Simulation summary

Task: estimate the r2SCAN meta-GGA result for Np4CaO12 in C2/m.
Answer: separation of the two highest valence bands in the VBM spin channel 0.00 eV

Task: estimate the r2SCAN+U result for Mn2FeTaO6 in R3.
Answer: separation of the two highest valence bands in the VBM spin channel 0.00 eV

Task: estimate the r2SCAN meta-GGA result for TiPdF6 in R-3.
Answer: separation of the two highest valence bands in the VBM spin channel 0.02 eV

Q: What does r2SCAN+U give for K2CaNiF6 in Fm-3m?
A: The separation of the two highest valence bands in the VBM spin channel is 0.00 eV.

Task: estimate the r2SCAN+rVV10 result for MnCd3Te4 in Pmm2.
Answer: separation of the two highest valence bands in the VBM spin channel 0.00 eV

Task: estimate the r2SCAN+rVV10 result for ReFr2Br6 in Fm-3m.
Answer: separation of the two highest valence bands in the VBM spin channel 0.09 eV

Q: What does r2SCAN meta-GGA give for Tc2Y2O7 in Fd-3m?
A: The separation of the two highest valence bands in the VBM spin channel is 0.00 eV.

Task: estimate the r2SCAN meta-GGA result for CoZnON in P4/nmm.
Answer: separation of the two highest valence bands in the VBM spin channel 0.17 eV

Task: estimate the r2SCAN+rVV10 result for GdRbSeS in R3m.
Answer: separation of the two highest valence bands in the VBM spin channel 0.01 eV

Q: What does r2SCAN+U give for CoSbP2O8 in P-1?
A: The separation of the two highest valence bands in the VBM spin channel is 0.13 eV.

Q: What does r2SCAN meta-GGA give for GdTbO2Se in P3m1?
A: The separation of the two highest valence bands in the VBM spin channel is 0.00 eV.

Task: estimate the r2SCAN meta-GGA result for CoCsIO6 in P312.
Answer: separation of the two highest valence bands in the VBM spin channel 0.01 eV